InGaN₂ (space group R3m, #160) by DFT (r2SCAN) → lattice constant a 3.360 Å, c 16.59 Å
KCdBiCl₆ (space group P312, #149), (112̄0)-oriented surface, slab thickness = 3.5 Å by DFT (r2SCAN) → computed minimum vertical band gap 3.251 eV